{"compound": "Ag5Sb4O12", "space_group": "R3m", "method": "DFT-r2SCAN", "V/N [Å^3/atom]": 13.4}